Computed values

According to WC, Ge6SSeTe4 (P-3m1, trigonal) (remark: doubtful: the gap is so narrow that the bands may be inverted) has a hole conductivity effective mass (directional harmonic mean) of 0.028 m_e.

At the PBEsol level, the calcium aluminum tantalum oxide Ca2AlTaO6 (Fm-3m, cubic) (lattice fixed to that of Sr2AlTaO6) (remark: doubtful) shows a hole conductivity effective mass (directional harmonic mean) of 1.149 m_e.

At the rev-vdW-DF2 level, VNbO5 (P4/nmm) shows a hole conductivity effective mass (directional harmonic mean) of 2.343 m_e and an optical transition energy (median) of 5.276 eV.

According to vdW-DF-C09, Rb2CaSe2O8 (R-3m, rhombohedral) (remark: doubtful) has a hole conductivity effective mass (directional harmonic mean) of 8.486 m_e.

At the PBEsol+U level, TiRuO3 (R3c) shows a hole conductivity effective mass (directional harmonic mean) of 1.136 m_e.

According to WC, Na2Nb2Se3S (P3m1, trigonal) has a hole conductivity effective mass (directional harmonic mean) of 0.713 m_e.

At the LAK level, YScCu2O2Se2 (P4mm, tetragonal) shows a hole conductivity effective mass (directional harmonic mean) of 0.721 m_e.

According to AM05, the gallium aluminum arsenide GaAlAs2 (P-4m2, tetragonal) (shear strain of +1.8% between the [100] and [001] directions) has a hole conductivity effective mass (directional harmonic mean) of 0.164 m_e, a strain energy of 1.230 meV per atom and a shear stress σs of 0.956 GPa.

According to OFR2, C6H8N2O2 (P21/c) has a hole conductivity effective mass (directional harmonic mean) of 2.938 m_e.

At the rVV10 level, Li7NbO6 (R3) shows a hole conductivity effective mass (directional harmonic mean) of 1.226 m_e.

At the mTASK level, LuBiC3N6 (R3) (remark: doubtful) shows a hole conductivity effective mass (directional harmonic mean) of 2.520 m_e.

At the r²SCAN level, 6H-silicon carbide (P63mc, hexagonal) (shear strain of +1.8% between the [11-20] and [1-100] directions) shows a hole conductivity effective mass (directional harmonic mean) of 0.672 m_e, a strain energy of 2.171 meV per atom and a shear stress σs of 3.737 GPa. When SiC (6H, P63mc) is measured, the hole mass is 1 m_e (p-type, Hall measurements).